Formula & Space group & System & Method & Remark & Result \\
\hline
CaFe3O4 & Pm-3m & spins parallel & DFT (LDA) & - & mean density of states in a window of roughly ±0.2 eV centred on E$_F$ 0.698 states/eV per atom; degree of spin polarisation around E$_F$ -89.64 %; largest local spin magnetic moment μ$_{spin}$ 3.380 μ_B \\
titanium sulfide TiS$_2$ & #194 & - & GFN1-xTB (tight binding) & doubtful: it relaxed to a cell whose proportions differ from the given one's by over 8% & mean density of states in a window of roughly ±0.2 eV centred on E$_F$ 1.321 states/eV per atom; ΔE vs. 1T structure 139.5 meV atom⁻¹ \\
tantalum selenide Ta$_2$Se$_3$ & #11 & -3% biaxial strain in the (001) plane & OFR2 & - & mean density of states in a window of roughly ±0.2 eV centred on E$_F$ 0.414 states/eV per atom \\
Fe2CrCSn & P4/mmm & +2% biaxial strain in the (001) plane & rVV10 & - & mean density of states in a window of roughly ±0.2 eV centred on E$_F$ 0.749 states/eV per atom; degree of spin polarisation around E$_F$ -37.86 %; largest local spin magnetic moment μ$_{spin}$ 1.516 μ_B; MCA energy (positive for easy-axis anisotropy) 0.045 meV atom⁻¹; MAE per unit volume (positive for easy-axis anisotropy) 0.583 MJ/m³; orbital moment of the most magnetic element 0.035 μ_B \\
intermetallic Fe$_3$CoPdNi & #156 & - & hybrid DFT (HSE06) & - & mean density of states in a window of roughly ±0.2 eV centred on E$_F$ 0.414 states/eV per atom; degree of spin polarisation around E$_F$ -49.38 %; largest local spin magnetic moment μ$_{spin}$ 3.200 μ_B \\
ruthenium zinc silicide Ru$_3$ZnSi$_2$ & #123 & at 3 GPa & MS-PBEl & - & mean density of states in a window of roughly ±0.2 eV centred on E$_F$ 0.601 states/eV per atom \\
intermetallic AgCu$_5$ & #155 & - & r2SCAN+rVV10 & - & mean density of states in a window of roughly ±0.2 eV centred on E$_F$ 0.313 states/eV per atom \\
lanthanum iron silicide LaFeSi$_3$ & #107 & - & hybrid DFT (HSE06) & - & mean density of states in a window of roughly ±0.2 eV centred on E$_F$ 0.313 states/eV per atom \\
gold copper iron oxide AuCuFe$_2$O$_4$ & #187 & -2.4% biaxial strain in the (0001) plane & DFT (LDA) & - & mean density of states in a window of roughly ±0.2 eV centred on E$_F$ 1.097 states/eV per atom; degree of spin polarisation around E$_F$ -70.62 %; largest local spin magnetic moment μ$_{spin}$ 1.313 μ_B \\
thallium lithium manganese hydride Tl$_2$LiMnH$_6$ & #164 & - & DFT (LDA) & - & mean density of states in a window of roughly ±0.2 eV centred on E$_F$ 0.324 states/eV per atom; degree of spin polarisation around E$_F$ -95.38 %; largest local spin magnetic moment μ$_{spin}$ 1.567 μ_B; MCA energy (positive for easy-axis anisotropy) -0.007 meV atom⁻¹; MAE per unit volume (positive for easy-axis anisotropy) -0.106 MJ/m³; orbital moment of the most magnetic element 0.002 μ_B \\
molybdenum copper telluride MoCu$_3$Te$_4$ & #215 & - & PBEsol+SOC & - & mean density of states in a window of roughly ±0.2 eV centred on E$_F$ 0.837 states/eV per atom \\
BaIr$_2$BAs & #107 & - & DFT (LDA) & - & mean density of states in a window of roughly ±0.2 eV centred on E$_F$ 0.278 states/eV per atom \\